When N at the O position in α-BeO (charge -1) is calculated with DFT (r2SCAN), the distance from N to Be (the 3 nearest Be) is 1.59 Å, the stretching force constant between N and Be (the 3 nearest Be) is 12.6 eV/Å², the distance from N to Be (the 4th nearest Be) is 1.60 Å and the stretching force constant between N and Be (the 4th nearest Be) is 11.7 eV/Å².